{"formula": "orthorhombic LuCoSn", "sg": "Pnma", "xc": "DFT-r2SCAN", "partial DOS of Lu 5d states at EF per eV and Lu atom": 0.55, "partial DOS of Lu 4f states at EF per eV and Lu atom": 0.002, "partial DOS of Co 3d states at EF per eV and Co atom": 0.82, "partial DOS of Sn 5s states at EF per eV and Sn atom": 0.012, "partial DOS of Sn 5p states at EF per eV and Sn atom": 0.20}
{"formula": "orthorhombic LaMg3Al2", "sg": "Immm", "xc": "DFT-r2SCAN", "average interband dielectric loss factor ε″ over the 800–2500 nm band": 40}
{"formula": "K3Ca2WO6", "sg": "C2/m", "xc": "r2SCAN+U", "formation energy from the elements [eV/atom]": -2.4}
{"formula": "Ag5Au", "sg": "Amm2", "xc": "DFT-r2SCAN", "mean Bader effective charge QB of Ag [e]": 0.06, "mean Bader effective charge QB of Au [e]": -0.30}
{"formula": "enargite Cu3AsS4", "xc": "DFT-r2SCAN", "bulk modulus K [GPa]": 82}
{"formula": "hexagonal La2Ni", "sg": "P-62m", "xc": "DFT-r2SCAN", "interband imaginary permittivity ε″ at 3 eV": 15, "interband imaginary permittivity ε″ at 5 eV": 5.7}
{"formula": "Rb2Ga2Sb2O7", "sg": "P-3m1", "xc": "r2SCAN shifted to the HSE06 gap", "static index of refraction (electronic only)": 1.77, "high-frequency dielectric constant": 3.15, "refractive index at 589 nm": 1.82, "long-wavelength refractive-index anisotropy": 0.051, "refractive-index anisotropy at 589 nm": 0.063, "Abbe coefficient": 26}
{"formula": "monoclinic Mg4PdBi", "sg": "C2/c", "xc": "DFT-r2SCAN", "reflectivity for light of wavelength 450 nm [%]": 63, "reflectivity for light of wavelength 550 nm [%]": 62, "reflectivity for light of wavelength 633 nm [%]": 64, "reflectivity for light of wavelength 650 nm [%]": 64}
{"formula": "orthorhombic CaAgAuGa2", "sg": "Imm2", "xc": "DFT-r2SCAN", "ωp [eV]": 5.84, "r.m.s. Fermi speed [×10⁵ m/s]": 7.44, "product of resistivity and mean free path [×10⁻¹⁶ Ω m²]": 12.1, "minimum plasma frequency [eV]": 5.47, "maximum Drude plasma frequency [eV]": 6.03, "figure of merit ρλ along the optimal transport axis [×10⁻¹⁶ Ω m²]": 11.4}
{"formula": "C9H8Cl3NO2", "sg": "P-1", "xc": "r2SCAN+rVV10", "N 2p orbital occupancy per atom": 3.7, "nitrogen 2p band centre (filled states only, valence band top at zero) [eV]": -5.74, "Cl 3p orbital occupancy per atom": 5.0, "chlorine 3p band centre (filled states only, valence band top at zero) [eV]": -3.83}
{"formula": "orthorhombic TiNbB3", "sg": "Cmcm", "xc": "DFT-r2SCAN", "B–B nearest-neighbor distance [Å]": 1.74, "Nb–B nearest-neighbor distance [Å]": 2.37, "Ti–B nearest-neighbor distance [Å]": 2.39}
{"formula": "BaSrCa2Au", "sg": "P4/mmm", "xc": "DFT-r2SCAN", "electronic density of states at the Fermi level N(EF) [per eV per atom]": 0.73}
{"formula": "monoclinic CmP5", "sg": "P2_1/m", "xc": "DFT-r2SCAN", "formation energy from the elements [eV/atom]": -0.6}
{"formula": "CaBi2F12", "sg": "P-1", "xc": "r2SCAN+rVV10", "Bader volume averaged over Ca sites [Å3]": 11.9, "Bader volume averaged over Bi sites [Å3]": 11.7, "Bader volume averaged over F sites [Å3]": 15.4}
{"formula": "monoclinic K2U2SnTe6", "sg": "C2/m", "xc": "r2SCAN+rVV10", "cell volume per atom [A^3/atom]": 39}
{"formula": "tetragonal TlAcTa2O7", "sg": "P4/mmm", "xc": "DFT-r2SCAN", "formation energy from the elements [eV/atom]": -3.0}